crystal & space group & case & theory & result \\
\hline
Y$_{3}$Ni$_{4}$B$_{4}$C$_{3}$ & I4/mmm, #139 & r2SCAN-relaxed structure & r2SCAN + spin-orbit coupling & specific Sharvin conductance, (001) plane 0.278 ×10¹⁵ S/m²; specific Sharvin conductance, (100) plane 0.382 ×10¹⁵ S/m²; specific Sharvin conductance, (110) plane 0.417 ×10¹⁵ S/m²; specific Sharvin conductance, (101) plane 0.381 ×10¹⁵ S/m²; specific Sharvin conductance, (111) plane 0.416 ×10¹⁵ S/m² \\
Ti5CuSb3 & P63/mcm & r2SCAN structure & GGA-PBEsol & specific Sharvin conductance, (0001) plane 0.471 ×10¹⁵ S/m²; specific Sharvin conductance, (10-10) plane 0.244 ×10¹⁵ S/m²; specific Sharvin conductance, (11-20) plane 0.247 ×10¹⁵ S/m²; specific Sharvin conductance, (10-11) plane 0.411 ×10¹⁵ S/m² \\
CrB-type SrSi & - & after r2SCAN structural relaxation, unit cell with c < a < b & r²SCAN & specific Sharvin conductance, (111) plane 0.196 ×10¹⁵ S/m² \\
Zr$_{2}$NiAs$_{2}$ & P6$_{3}$/mmc, #194 & r2SCAN-relaxed structure & r2SCAN + spin-orbit coupling & specific Sharvin conductance, (0001) plane 0.158 ×10¹⁵ S/m²; specific Sharvin conductance, (10-10) plane 0.158 ×10¹⁵ S/m²; specific Sharvin conductance, (11-20) plane 0.156 ×10¹⁵ S/m²; specific Sharvin conductance, (10-11) plane 0.160 ×10¹⁵ S/m² \\